Calculated properties

Task: estimate the RPBE ΔSCF on r2SCAN+rVV10 geometries result for a surface Ir atom (bonded to 9 Ir, and to C of the adsorbate; 1.1 Å below the adsorbate-free surface's top heavy atom) beside intact adsorbed (1,3-cyclohexadiene)(methylcyclopentadienyl)iridium on Ir(111)-(2×2) with 0.25 ML of O in fcc sites (0.98 nm⁻² coverage) (remark: its lab check passed, but had no case like this).
Answer: Ir 4f7/2 binding energy (referenced to the Fermi level, calibrated to one measured line) 60.48 eV and Ir 4f7/2 binding energy shift relative to the substrate peak -0.33 eV